DFT results

Formula & Space group & Theory & Formation energy from the elements [eV/atom] \\
\hline
orthorhombic ThCr2B6 & Immm & r²SCAN & -0.56 \\